{"compound": "I3 P1 Zn3", "space_group": "Pm", "lab value": "I3 P1 Zn3 (disordered defect zincblende, F-43m): density 4.87 g/cm³", "method": "r²SCAN", "density ρ [g/cc]": 4.797, "mean NN distance [Å]": 2.473, "unit-cell edge length a [Å]": 6.917, "lattice constant b [Å]": 4.141, "c [Å]": 7.346, "β (conventional cell) [deg]": 90.12}
{"compound": "ordered Sr₀.₅Ca₀.₅HfN₂", "space_group": "P4mm", "method": "r2SCAN+D3(BJ)-ATM", "formation energy per atom [eV atom⁻¹]": -1.7}
{"compound": "rocksalt lead selenide", "space_group": "Fm-3m", "system": "(110) biaxial strain, ε = -1.2%", "lab value": "unstrained PbSe (clausthalite, Fm-3m): density 8.1 g/cm³ (288 K)", "method": "PBEsol", "density ρ [g/cc]": 8.490, "mean NN distance [Å]": 3.015, "minimum first-shell distance around Se [Å]": 3.015, "longest center-to-vertex distance in the Se coordination polyhedron [Å]": 3.047, "strain along the (110) plane normal [%]": 0.904}
{"compound": "ordered CdBr₀.₇₅Cl₁.₂₅", "space_group": "Pm", "method": "rVV10", "Voigt–Reuss–Hill shear modulus [GPa]": 10.23, "E_Hill [GPa]": 26.80, "largest normal-mode wavenumber at the simulation cell's Brillouin-zone center [1/cm]": 218.2, "mixing enthalpy with respect to R-3m CdBr₂ and R-3m CdCl₂ [meV per atom]": 3.232, "ν_VRH": 0.310}
{"compound": "rubidium hexafluoroiridate(V)", "space_group": "R-3m", "method": "PBEsol", "atomic volume [A^3/atom]": 17}
{"compound": "Ge2 Mo1 Sb2 Zr1", "space_group": "P4mm", "method": "PBEsol", "elastic stiffness constant C33 [GPa]": 252.3, "elastic stiffness constant C44 [GPa]": 86.16, "ħω_p (directional average) [eV]": 2.171, "Drude plasma frequency for light polarized in the basal plane [eV]": 2.036, "direction-averaged ρλ [10⁻¹⁶ Ω m²]": 38.99, "basal-plane resistivity scaling figure of merit (ρ0λ) [10⁻¹⁶ Ω m²]": 40.83}
{"compound": "tantalum nickel silicide TaNiSi", "space_group": "F-43m", "system": "(001) biaxial strain, ε = -2%", "method": "r²SCAN", "remark": "without LO-TO splitting", "top zone-centre optical mode [1/cm]": 330}
{"compound": "Mg₄LaZn intermetallic", "space_group": "P4/mmm", "method": "r²SCAN", "formation energy per atom [eV atom⁻¹]": -0.1}
{"compound": "Mg₃Zn₂Cu intermetallic", "space_group": "Cmmm", "method": "r²SCAN", "atomic volume [A^3/atom]": 17}
{"compound": "gallium niobate", "space_group": "C2/m", "method": "HSE06", "calculated minimum direct band gap [eV]": 5.409}
{"compound": "C54 niobium disilicide", "method": "PBEsol", "remark": "without LO-TO splitting", "top zone-centre optical mode [1/cm]": 413}
{"compound": "copper tin lead selenide Cu₄SnPbSe₆", "space_group": "Cm", "method": "vdW-DF2", "electronic density of states near the Fermi level (within about 0.4 eV) [states/eV per atom]": 0.564}